Formula  System  Theory  Remark  Result
amorphous SiO2 with 4.1 OH groups/nm²  Cl atom (in a molecule with no bond to the surface; bonded to Si; accepting an H bond from O; one of 3 alike) of intact adsorbed Si(nPr)Cl3, coverage 0.69 per nm²  HSE06 ΔSCF on r2SCAN+rVV10 geometries  its lab check passed, but had no case like this; one small patch, and a learned potential made the glass; the surface is metastable, as it has a lower form  Cl 2p3/2 XPS peak position on a binding-energy scale zeroed at the adsorbate-free surface's vacuum level and calibrated with one measured line 205.90 eV
CH3 on CsCl-type RuSi(110) with mixed Ru/Si termination  0.97 nm² cell  rev-vdW-DF2  not checked against measurements; the surface itself rearranges; at best metastable in rev-vdW-DF2; a forced packing, past saturation  E_ads per adsorbate at 13.4 nm⁻² (average, negative = bound) -0.97 eV